1. HfZr (P-3m1, trigonal): DFT (r2SCAN) (remark: doubtful: it includes the strain energy of another functional's geometry) mixing enthalpy (reference states: Zr and Hf, both in space group P6/mmm) -1.278 meV per atom